Simulation summary

dehydrated a-SiO₂ surface carrying free OH groups (1.4 per nm²) alongside strained, exposed Si atoms, surface O atom (bonded to Si, and to Mo of the adsorbate; 0.2 Å below the adsorbate-free surface's top heavy atom) beside reacted MoOCl4 (inserted into a surface Si-O bond), coverage 0.69 per nm²
functional: PBEsol ΔSCF on r2SCAN+rVV10 geometries
remark: its lab check passed, but had no case like this; one small patch, and a learned potential made the glass; the surface is metastable, as it has a lower form; other products may be lower
core-level O 1s binding energy (from the vacuum level of the adsorbate-free surface, calibrated to one measured line): 537.51 eV
core-level O 1s binding-energy shift (relative to the substrate's own line): -0.66 eV